First-principles data

[HSE06] F substitutional at the Te site of freestanding single-layer 2H-MoTe2 (remark: such sites, shapes and spins missed their lab check): distance from F to the nearest Mo atom, charge state q = -2 = 2.13 Å, Bader charge of F for the defect in charge state -2 = -0.76 e